According to MACE-MPA-0 (machine-learned potential), neutral carbon in an interstitial position (C_i) in HfIn2 (#123) (Hf-rich environment, 24 atoms per supercell) has a defect formation energy of 0.02 eV.
According to PBEsol, a neutral gallium monovacancy (V_Ga) in AgGa2Sc8 (#12) (33 atoms per supercell, pure elements as reference) has a defect formation energy of 1.79 eV.
According to vdW-DF3-opt2, a neutral gallium monovacancy (V_Ga) (next to 2 Cu and 3 Ga) in CuGa6Sr (#123) (32-site supercell) has a density of states within about 0.4 eV of the Fermi energy of 0.297 states/eV per atom.
According to HSE06, the AuPt2Zn6 (001) surface (#12) (film thickness 15.7 Å) has a density of states within about 0.2 eV of the Fermi energy of 0.184 states/eV per atom.
According to PBEsol, the AlBiO6Sr2 (100) surface (#87) (film thickness 5.6 Å) has an electron affinity χ of 4.31 eV.
According to HSE06, a neutral tantalum-on-titanium antisite defect (Ta_Ti) in NbTa4Ti2 (#2) (35 atoms per supercell, pure elements as reference) (remark: doubtful: it includes the strain energy of another functional's geometry) has a defect formation energy of -0.02 eV.
According to PET-OMat-S (machine-learned potential), Cu2Sc2Zn3 (#12) has a Hill shear modulus of 37.77 GPa, an isotropic Young's modulus in the Voigt–Reuss–Hill (VRH) scheme of 99.20 GPa, a Poisson's ratio (Voigt–Reuss–Hill average) of 0.313, a vL (polycrystal) of 4.784 km/s, a polycrystalline shear wave velocity of 2.495 km/s and a θD from elastic constants of 328.8 K.
At the HSE06 level, Cu substituting for Zn in CoPtZn2 (Fm-3m) (1 in 16) (remark: doubtful: it includes the strain energy of another functional's geometry) shows a substitutional energy of -6.79 eV.
At the r²SCAN level, germanium substituting for arsenic (Ge_As) (3-fold site) in As2B3Ga2N3 (#8) (25% Ge substitution) shows a density of states within about 0.4 eV of the Fermi energy of 0.038 states/eV per atom.
At the PBEsol level, B2Fe4Nb (#65) shows a density of states within about 0.2 eV of the Fermi energy of 0.852 states/eV per atom, a Hill shear modulus of 191.5 GPa, an isotropic Young's modulus in the Voigt–Reuss–Hill (VRH) scheme of 477.0 GPa, a Poisson's ratio (Voigt–Reuss–Hill average) of 0.246, a vL (polycrystal) of 8.257 km/s and a polycrystalline shear wave velocity of 4.794 km/s.
At the PBEsol level, ordered ZrSi0.25Ge1.75 (#8) shows an average volume per atom of 17.6 Å^3/atom.
At the PBEsol level, Br2Cl2LiMnNa (#6) shows a total magnetic moment per atom of 0.71 Bohr magnetons per atom.